Calculated properties

α-cristobalite SiO2(101) with 4.9 single silanols per nm², band of the O-H stretch of weakly hydrogen-bonded OH bonded to Si (the higher in wavenumber of 2 such; 2 modes per cell) at the reacting site before the step O-H* + HfCp2Me2 → O-Hf(C5H5)2Me* + CH4, 1.6 nm² cell
functional: GGA-PBEsol
remark: not checked against measurements
integrated IR absorption intensity per cell, polarised along the surface normal: 2.9 km/mol